[r2SCAN+rVV10] Pr-doped tetragonal (P42/nmc) ZrO2 with Pr on 12.5% of cation sites and compensating vacancies on 3.12% of O sites, stress-free, one quasi-random Zr28Pr4O62 cell: mean Bader net atomic charge on praseodymium = 2.23 e, mean Bader net atomic charge on zirconium = 2.69 e, mean Bader net atomic charge on oxygen = -1.36 e